Within optB88-vdW, the orthorhombic ZrGeSi(010) surface (Fdd2, #43) (4.6-Å-thick slab) is found to have a work function of 3.84 eV.
A neutral Si-on-Sn antisite in SnSi3 (R3m) (28-atom cell) was studied in DFT (PBE), where its calculated width of the largest electronic gap close to EF equals 0.345 eV and its calculated occupied-unoccupied gap equals 0.345 eV.
B19 MoIr (Pmma, #51) was studied in DFT-LDA (remark: doubtful: it includes the strain energy of another functional's geometry), where its E_form equals -0.32 eV per atom.
Within DFT (r2SCAN), the tetragonal Cd3Hg2SeTe4(100) surface (I-4m2, #119) (4.6-Å-thick slab) is found to have a VBM depth below vacuum of 5.47 eV.
Within PET-OMat-S (machine-learned potential), a neutral carbon antisite on the silicon site (C_Si) (site 3 of 6) in triclinic Si6C5Ge (P1, #1) (supercell size: 36 atoms, reference: pure elements) is found to have an energy of formation of 3.14 eV.
Within DFT-LDA, the orthorhombic Ta2VCN2(010) surface (Amm2, #38) (8.9-Å-thick slab) is found to have a work function of 4.49 eV.
the cubic CrFeCoSi(110) surface (F-43m, #216) (4.0-Å-thick slab) was studied in revPBE (remark: doubtful: it includes the strain energy of another functional's geometry), where its specific surface energy equals 2.21 J/m2.
Within DFT (PBE), the hexagonal VN(11-20) surface (P63mc, #186) (4.5-Å-thick slab) is found to have a calculated band gap Eg of 0.00 eV. As measured, bulk VN (NaCl type, Fm-3m) has a band gap of 0 eV (a metal, no gap).
Within PBE+D3, the rhombohedral In4AlPAs4(11-20) surface (R3m, #160) (6.4-Å-thick slab) is found to have an E_vac − E_CBM of 4.41 eV.
A neutral tin vacancy defect (v_Sn) (next to 3 S and 3 Te) in trigonal ordered SnS1.5Te0.5 (P3m1, #156) (supercell size: 24 atoms, reference: pure elements) was studied in PET-OMAD-S (machine-learned potential) (remark: doubtful: it includes the strain energy of another functional's geometry), where its energy of formation equals 1.49 eV.
Ir4ZnAlB4 (C2/m) was studied in DFT (PBE), where its calculated band gap Eg equals 0.00 eV.
Within DFT (PBE), the tetragonal Ga2AlPAs2(100) surface (I-4m2, #119) (4.0-Å-thick slab) is found to have a calculated band gap Eg of 1.74 eV.